compound & space group & case & theory & remark & change in the fault energy per 1% of sites (estimated for a dilute random solution) [mJ/m²] \\
\hline
Ru & P6$_3$/mmc & Co_Ru at the (0001) I2 stacking fault & r²SCAN & this method missed its lab check & -8.1 \\